Calculated properties

We ran TM on nisbite (nickel diantimonide) and found that its calculated band gap is 0.0 eV.
When monoclinic gallium monotelluride (+4.5% [010] uniaxial strain, lateral dimensions fixed) is calculated with HSEsol, the calculated band gap is 1.3 eV. When unstrained GaTe (C2/m) is measured, the band gap is 1.66 eV (298 K).
We ran HISS on CuGeAs2 (space group I-42d) and found that its calculated band gap is 0.0 eV.
When Mg₂AsP₇ (space group P1, No. 1) is calculated with GW (G0W0@PBE), the calculated band gap is 0.8 eV.